DFT results

With DFT-HSE06, we obtain for SrYPd2 (Pm) an electronic DOS in a window of about ±0.4 eV centered on the Fermi energy of 0.420 states/eV per atom. With DFT-PBEsol, we obtain for Ta4FePt (P4/mcc) an electronic DOS in a window of about ±0.4 eV centered on the Fermi energy of 0.930 states/eV per atom. With DFT-PBEsol, we obtain for PdIn (Pm-3m) an electronic DOS in a window of about ±0.4 eV centered on the Fermi energy of 0.343 states/eV per atom. With DFT-r2SCAN, we obtain for a neutral H interstitial in Ag5Cu6Al (Cm) (36-atom cell) an electronic DOS in a window of about ±0.4 eV centered on the Fermi energy of 0.255 states/eV per atom. With DFT-r2SCAN, we obtain for Mn substituting for Co (site 7 of 7) in Fe5Co7 (P3m1) (4.76% Mn) an electronic DOS in a window of about ±0.4 eV centered on the Fermi energy of 0.887 states/eV per atom, a degree of spin polarisation around E_F of -71.00 %, a total magnetization of the cell of 80.29 Bohr magnetons and a maximum local spin moment of 3.465 Bohr magnetons. Calculations on As at the Nb position (8-fold site) in γ-pentaniobium trisilicide (on 1 of 20 sublattice sites) with GAM yield an electronic DOS in a window of about ±0.4 eV centered on the Fermi energy of 0.692 states/eV per atom. With DFT (LDA), we obtain for La2Rh5B4 (Fmmm) an electronic DOS in a window of about ±0.4 eV centered on the Fermi energy of 0.360 states/eV per atom. Calculations on Ge at the In position (11-fold site) in CaPtIn5 (P4/mmm) (on 1 of 20 sublattice sites) with DFT-HSE06 yield an electronic DOS in a window of about ±0.4 eV centered on the Fermi energy of 0.316 states/eV per atom. With HSEsol, we obtain for a neutral vacant Pd site in Ti3VPdSi3 (Pm) (32 atoms per supercell) an electronic DOS in a window of about ±0.4 eV centered on the Fermi energy of 0.511 states/eV per atom. With SOGGA, we obtain for Bi at the Te position in Sn3Te2S2 (P-1) (on 1 of 10 sublattice sites) an electronic DOS in a window of about ±0.4 eV centered on the Fermi energy of 0.370 states/eV per atom. Calculations on Mn substituting for Co (site 1 of 2) in Co4NiSi10 (I4/mmm) (12.5% Mn) with DFT-r2SCAN yield an electronic DOS in a window of about ±0.4 eV centered on the Fermi energy of 0.283 states/eV per atom and a degree of spin polarisation around E_F of -6.89 %. With DFT (LDA), we obtain for the (11-20) surface of SrPdSb (P6_3/mmc) (11.2 Å thick film) an electronic DOS in a window of about ±0.4 eV centered on the Fermi energy of 0.816 states/eV per atom. With vdW-DF-cx, we obtain for Sc4HfN5 (Immm) an electronic DOS in a window of about ±0.4 eV centered on the Fermi energy of 0.141 states/eV per atom. With DFT-HSE06, we obtain for Ni at the Cu position (next to 8 Cu and 4 Ga) in AuCu5Ga2 (I4/mmm) (on 1 of 20 sublattice sites) an electronic DOS in a window of about ±0.4 eV centered on the Fermi energy of 0.233 states/eV per atom. With r2SCAN+rVV10, we obtain for the (110) surface of Sr2Ni3 (Cmce) (4.5 Å film) an electronic DOS in a window of about ±0.4 eV centered on the Fermi energy of 1.526 states/eV per atom. With r2SCAN+rVV10, we obtain for Mn4Co3 (R-3) an electronic DOS in a window of about ±0.4 eV centered on the Fermi energy of 0.787 states/eV per atom, a degree of spin polarisation around E_F of 58.34 % and a maximum local spin moment of 3.635 Bohr magnetons. Calculations on a neutral Te vacancy (next to 4 Ag and 2 Bi) in Ag3BiTe4 (C2/m) (24-atom cell) with DFT-r2SCAN yield an electronic DOS in a window of about ±0.4 eV centered on the Fermi energy of 0.353 states/eV per atom. With optB88-vdW, we obtain for a neutral vacant Ba site in BaIrGa2 (P6_3/mmc) (32 atoms per supercell) an electronic DOS in a window of about ±0.4 eV centered on the Fermi energy of 0.642 states/eV per atom. Calculations on As at the Cu position in NiAs-type SnCu (on 1 of 16 sublattice sites) with SOGGA yield an electronic DOS in a window of about ±0.4 eV centered on the Fermi energy of 0.359 states/eV per atom. Calculations on a neutral vacant B site (site 1 of 3) in BaYB12 (P4/mmm) (28 atoms per supercell) with optPBE-vdW yield an electronic DOS in a window of about ±0.4 eV centered on the Fermi energy of 0.182 states/eV per atom. Calculations on manganese monoselenide (R-3m) with DFT-r2SCAN (remark: not the ground state) yield an electronic DOS in a window of about ±0.4 eV centered on the Fermi energy of 0.426 states/eV per atom, a degree of spin polarisation around E_F of 15.94 % and a maximum local spin moment of 4.311 Bohr magnetons. With DFT-HSE06, we obtain for ZrNb2Pt (Ama2) an electronic DOS in a window of about ±0.4 eV centered on the Fermi energy of 0.500 states/eV per atom. Calculations on Sr at the Ti position (next to 10 Pd and 4 Ti) in Ti3Pd5 (P4/mmm) (on 1 of 12 sublattice sites) with DFT-r2SCAN yield an electronic DOS in a window of about ±0.4 eV centered on the Fermi energy of 0.727 states/eV per atom. Calculations on ZnCu3Sn3SiP8 (C2) with WC yield an electronic DOS in a window of about ±0.4 eV centered on the Fermi energy of 0.422 states/eV per atom.